Calculated properties

| compound | space group | theory | result |
|---|---|---|---|
| Yb-Rh-Ga compound Yb₃Rh₃Ga₈ | Immm, orthorhombic | r2SCAN | electrons per atom (filled shells, Yb 5d) 1.9; band centre from the Fermi level (filled shells, Yb 5d) -3.59 eV; electrons per atom (filled shells, Yb 4f) 13.7; band centre from the Fermi level (filled shells, Yb 4f) -0.33 eV; electrons per atom (filled shells, Rh 4d) 8.3; band centre from the Fermi level (filled shells, Rh 4d) -2.52 eV |
| Sr2Pd4PtSn3 | P-4m2 | r2SCAN | plasma frequency 4.86 eV; rms Fermi velocity 6.26 ×10⁵ m/s; resistivity times mean free path 13.3 ×10⁻¹⁶ Ω m²; lowest plasma frequency 3.53 eV; highest plasma frequency 5.40 eV; resistivity times mean free path along best axis 11.0 ×10⁻¹⁶ Ω m² |
| W-Pd-Cu compound WPd₉Cu₂ | P4/mmm, tetragonal | r2SCAN | mean Bader basin volume (W) 13.5 Å³; mean Bader basin volume (Pd) 15.2 Å³; mean Bader basin volume (Cu) 11.5 Å³ |
| Ba₃PoSe₂ | P-3m1, trigonal | r2SCAN+rVV10 | electron mass (in the ab plane) 0.40 m_e; electron mass (along c) 0.42 m_e |